formula	symmetry	system	measured	method	remark	result
Au cluster with 5 atoms on Ti(0001)	-	unreacted with the surface	-	PBEsol	the same calculation in r2SCAN+rVV10 missed its lab check; the program warned about an electronic state; the slab's magnetism may be an artefact	energy of the heaped or upright form less the flat-lying form 1.57 eV
Mo	-	interstitial N (N_{i}), lowest-energy state along the hop path	-	RPBE	the same calculation in PBEsol missed its lab check	defect relaxation volume 8.0 Å³
(110) orthorhombic Ni2Si surface	Pnma	outer planes as cut: Ni/Ni/Ni/Ni at depths of 0.0/0.4/0.6/1.0 Å, axes: 5.0 × 3.7 × 7.0 Å	Ni2Si (Pnma): work function 4.9 eV	r²SCAN+rVV10//rev-vdW-DF2	not checked against measurements	vacuum work function 4.6 eV
displacement of H2O from [MoCl5(H2O)]⁻ by Cl⁻ to form [MoCl6]²⁻ in water	-	-	-	PBE0-D3(BJ)/SMD//B3LYP-D4 with 12 explicit outer waters	the same calculation in ωB97M-V/SMD missed its lab check; the method's mean absolute error on like measurements is 2.2 log units; a species may have a lower form	log stability constant (log₁₀ K) at 25 °C -6.1
amorphous In-Ga-Zn oxide (In:Ga:Zn = 3:1:2)	-	H atom (of a hydroxyl; nearest O at 0.971 and 2.22 Å; its O has Zn at 2.08 Å (which has 4 O), In at 2.24 Å (6 O), In at 2.24 Å (5 O)) at interstitial H (charge -1; as a hydroxyl; nearest metals Zn at 2.4 Å, Zn at 2.4 Å, In at 2.6 Å, In at 2.7 Å and In at 2.9 Å)	-	r2SCAN	such values missed their lab check, which had only other elements; a learned potential made the glass; the structure isn't a minimum in HSE06; it may ionize in a larger cell; metals trap two of the electrons, and in HSE06 such forms are almost never as stable as charge +1; includes a lasting rearrangement of the glass	C_Q(²H) 0.282 MHz; electric field gradient asymmetry parameter 0.04
Si	-	Cl-vacancy pair (Cl_{i}–V_{Si}), most favourable atomic arrangement for each defect charge	-	DD-r²SCAN	the spin is unsure	lowest principal elastic dipole moment at charge 0 (positive sign: defect expands the lattice) 5.9 eV; intermediate principal elastic dipole component, charge 0 (sign convention: positive = expansive) 6.4 eV; largest principal value of the elastic dipole tensor in charge state 0 (positive for lattice expansion) 10.9 eV
transition state of the gas-phase reaction Hf(CH3)2Cp2 + cyclo[NHSiH2NHSiH2] → Hf(cyclo[NSiH2NHSiH2])(CH3)Cp2 + CH4	-	singlet path; second reactant: a molecular model of a silazane ring of two Si; surface modeled: silicon nitride	-	ωB97X-D3(BJ)	-	magnitude of the imaginary wavenumber 1186 cm^-1; length of the additional Hf-H bond between the two reactants 2.13 Å; order of the additional hafnium-hydrogen bond between the two reacting species from Mayer analysis 0.23; total Hirshfeld charge of the reactant 1 fragment 0.09 e
α-cristobalite SiO2(101) surface with a coverage of 4.9 F/nm²	-	etch step (*O)2SiF2 + HF(g) + HF(g) → (*O)SiF3 + *OH + HF(g) (HF breaking the Si-O back bond, with a second HF as the proton's relay; once the site has reacted with 1 HF), simulation cell of 1.63 nm²	-	RPBE//r²SCAN+rVV10	not checked against measurements; a better way to the gas may need less	desorption energy of the gas-phase product 0.02 eV
InGaZnO4	P2/m	Hf on In's site next to a vacancy of O, with its cations ordered, on the In site with 6 O neighbours at a mean 2.19 Å and the O site with 3 In + 1 Zn neighbours at a mean 2.12 Å, net spin 1 μB at charge +2 and 0 μB at charge +1, in a metastable form at charge +2	-	HSE06 + one-dimensional multiphonon theory	one charge is never the lowest (negative U); the pair isn't bound at some charges; one vibration describes it poorly; other routes probably dominate; such values missed their lab check badly, and real capture can be far faster	direct non-radiative multiphonon capture cross-section for holes at 300 K, defect initially in charge state +1 8.6e-23 cm²; direct non-radiative multiphonon capture cross-section for holes at 150 K, defect initially in charge state +1 1.3e-24 cm²; direct non-radiative multiphonon capture cross-section for holes at 450 K, defect initially in charge state +1 9.7e-22 cm²; Cp (300 K, direct multiphonon capture, defect charge q = +1 before capture) 7e-16 cm³/s; activation energy of the hole capture cross section near 300 K for charge state +1 0.16 eV
clean W(110) surface	-	reaction ZrCl4 → ZrCl3* + Cl* at a full inhibitor layer of aniline (bound by aniline → C6H6N* + ½ H2; 2.0 per nm²), less one molecule per cell,, A = 1.48 nm² per cell	-	r²SCAN+rVV10	not checked against measurements	ETS − E(separated reactants) -3.60 eV; activation barrier relative to the adsorbed state 0.23 eV; reaction energy with the products still adsorbed, referenced to the separated reactants -3.61 eV
reaction Ta(N(CH3)2)2(NH3)* → Ta(N(CH3)2)(NH3)* + N(CH3)2* on N-terminated ε-TaN(10-11)	-	-	-	rev-vdW-DF2	close to its periodic image, so may depend on the cell's size	length of the breaking Ta-N bond in the transition state 3.36 Å; magnitude of the TS imaginary frequency with the slab atoms held fixed 53 cm^-1; total net Bader charge of the adsorbed species in the TS geometry -0.25 e; ΔE_ZPE‡ for the forward reaction -0.06 eV
Mg-doped wurtzite ZnO with Mg on 16.7% of cation sites	-	(0001) growth plane, -2% biaxial strain, disorder represented by a single quasi-random Zn40Mg8O48 supercell	-	r²SCAN+rVV10	not checked against measurements	open-circuit LA velocity along c, vL^D 7.11 km/s
bare MgO(100) surface	-	reaction Mg* + HfCl4(g) → [1 Hf in Mg's place, with 2 Cl adsorbed]* + MgCl2(g) at a top Mg atom (originally bonded to 5 O), surface area of 1.41 nm² per cell	-	HSE06-D3(BJ)//r²SCAN+rVV10	not checked against measurements	reaction energy for the conversion step -1.35 eV
H-terminated Si0.75Ge0.25(001)-(2×1), pseudomorphically strained to Si (−1.0%)	-	reaction H* + H* → H2(g) (recombinative desorption) at neighbouring atoms of two dimers in one row (Si-H and Ge-H), A = 2.36 nm² per surface cell	-	r²SCAN+rVV10	one random arrangement of the alloy	zero-point energy correction to the activation energy -0.09 eV; zero-point energy correction to the reaction energy to the separated products -0.15 eV
gas-phase protonolysis TS for NbI5 + N2H4 → Nb(NH2NH)I4 + HI	-	singlet pathway, elementary step 2 of 2	-	ωB97X-D3(BJ)	-	Nb-I internuclear distance for the bond broken in going from reactants to products 4.73 Å; MBO(Nb–I) for the bond broken during the reaction 0.04; H-N internuclear distance for the bond broken in going from reactants to products 1.55 Å; MBO(H–N) for the bond broken during the reaction 0.15; Nb–N distance (bond formed in the reaction) 2.04 Å; MBO(Nb–N) for the bond formed during the reaction 1.39
a-In–Ga–Zn–O with cation ratio In:Ga:Zn = 5:1:3	-	O atom (bonded to 2 In and 2 Zn at 1.98 to 2.20 Å), defect-free, melt-quenched sample 1	-	r2SCAN	such values missed their lab check; a learned potential made the glass	¹⁷O NMR quadrupolar coupling parameter C_Q 2.43 MHz; electric field gradient asymmetry parameter 0.64
amorphous In2O3	-	In atom (bonded to 5 O; 3.94 Å from the defect) at interstitial H (charge -1; as a hydroxyl; nearest metals In at 2.5 Å, In at 2.5 Å, In at 2.6 Å, In at 2.8 Å and In at 2.8 Å)	-	HSE06 on r²SCAN geometries	such values missed their lab check, which had only other elements; a learned potential made the glass; it may ionize in a larger cell; metals trap two of the electrons, and in HSE06 such forms are almost never as stable as charge +1; includes a lasting rearrangement of the glass	C_Q(¹¹⁵In) -146 MHz
TiN(111) slab capped by a complete O plane in place of the next N plane, with one O–H bond per three capping O atoms	-	C atom (bonded to 3 C) of intact adsorbed benzaldehyde, at a coverage of 1.08/nm²	-	PBEsol ΔSCF on r²SCAN+rVV10 geometries	not checked against measurements; an idealized termination; a bond of the surface opens	core-level C 1s binding-energy shift (relative to C bonded to 3 C in gaseous benzaldehyde, after adding the adsorbate-free surface's work function) -2.54 eV
a free-standing (100) film of 6 cation layers cut from monoclinic (P21/c) Hf0.5Zr0.5O2	-	Hf and Zr in alternate planes, with 1 HF taken up on each face per 27 Å² cell	-	one-shot HSE06 on r²SCAN+rVV10 orbitals and geometries	not checked against measurements; sensitive to the arrangement of H; the k-mesh can miss a band edge	χ (bulk CBM, two-surface average) 3.57 eV
dissociation of adsorbed AlFI into adsorbed AlI and F on the Al/Co-terminated CoAl(110) surface	-	-	-	r²SCAN+rVV10//rev-vdW-DF2	this method puts whole depositions too far uphill; a bond is so stretched that an adsorbate may be little more than its pieces; the slab's lower magnetic state isn't used	reaction energy E_rxn, non-interacting separate adsorbates 1.40 eV
a-Ga2O3	-	Ga atom (bonded to 4 O; 2.66 Å from the defect) at an O vacancy (charge +2; the missing O was bonded to 3 Ga; nearest metals Ga at 1.9 Å, Ga at 2.0 Å, Ga at 2.1 Å, Ga at 2.7 Å and Ga at 2.9 Å)	-	LAK on r²SCAN geometries	such values missed their lab check; a learned potential made the glass	⁷¹Ga C_Q -16.1 MHz
clean (-111) face of ZrO2 in the monoclinic phase	-	surface Zr atom (bonded to 6 O, and to N of the adsorbate; 0.8 Å below the adsorbate-free surface's top heavy atom) beside intact adsorbed SiMe2(NMe2)2, at a coverage of 0.75/nm²	-	r²SCAN ΔSCF on r²SCAN+rVV10 geometries	its lab check passed, but had no case like this; its calibration, in a metal, may not carry over; less sure for a transition metal in a compound	Zr 3d5/2 binding energy (referenced to the vacuum level of the adsorbate-free surface, calibrated to one measured line) 186.59 eV
an isolated pair of neutral Co and Sr atoms	-	lowest electronic state found, positive if the Sr end is positive	-	scalar-relativistic r²SCAN	-	μ(R = 1.2 Å) 3.98 D; μ(R = 1.3 Å) 4.31 D; μ(R = 1.4 Å) 4.53 D; μ(R = 1.5 Å) 4.62 D; μ(R = 1.6 Å) 4.64 D; μ(R = 1.8 Å) 3.38 D
gas-phase dissociative ionization e⁻ + IrCp(cod) → IrCp + cod⁺ + 2 e⁻	-	cod: 1,5-cyclooctadiene	-	B2GP-PLYP-D3(BJ)//ωB97X-D3(BJ)	not checked against measurements	thermochemical threshold at 0 K 14.18 eV